Simulation summary

Q: What does non-spin-polarized r2SCAN+rVV10//rev-vdW-DF2 give for the reaction CHOH* → CH* + OH* on η2-CuAl(001) (remark: the same calculation in rev-vdW-DF2 missed its lab check; these minima needn't be the lowest)?
A: The forward barrier from the local minimum just before the transition state is 0.229 eV and the reverse barrier from the local minimum just after the transition state is 1.498 eV.

Task: estimate the non-spin-polarized r2SCAN+rVV10//rev-vdW-DF2 in VASP result for the reaction Zr(C2H5)F3* → ZrF3* + C2H5* on D023-ZrAl3(110) (remark: the same calculation in rev-vdW-DF2 missed its lab check; these minima needn't be the lowest).
Answer: forward barrier from the local minimum just before the transition state 1.018 eV and reverse barrier from the local minimum just after the transition state 0.363 eV